Calculated properties

With r²SCAN+rVV10, we obtain for a free-standing (-111) film of 6 cation layers cut from monoclinic (P21/c) ZrO2 (bare, doped with 1 Sn for Zr per 44 Å² cell, dopants in the outermost cation layer) (remark: not checked against measurements) a solution energy (taking up rutile SnO2 and giving off monoclinic ZrO2) of 0.226 eV per Sn and a vacuum-level step change ΔΔE_vac (doped minus undoped, dopant side minus opposite side) of 0.06 eV.